DFT-HSE06 predicts that Zn2GeSiAs4 (space group I-4) has a formation energy of -0.26 eV atom⁻¹.